Compound & Space group & Method & Energy of mixing from ZrS2 and HfS2 in the P63mc structure [meV/atom] \\
\hline
ordered Hf0.5Zr0.5S2 & Cm, No. 8 & rev-vdW-DF2 & 0.781 \\